Calculated properties

Ti5VRh6 (Immm), (001) surface, 18.1 Å film by r²SCAN → N(E) within ~0.2 eV of E_F 0.729 states/eV per atom